Computed values

Ag3C6CdN6Rb in P312, trigonal, neutral interstitial Li (Li_i), 34-atom cell, from the pure elements | rev-vdW-DF2 (remark: doubtful: it includes the strain energy of another functional's geometry) | defect formation energy -0.28 eV
NbSi6TaW in Fmm2, orthorhombic, neutral antisite W on the Si sublattice (W_Si) (next to 1 Nb, 5 Si, 3 Ta and 1 W), 27-atom cell, from the pure elements | GGA-PBEsol | defect formation energy 2.92 eV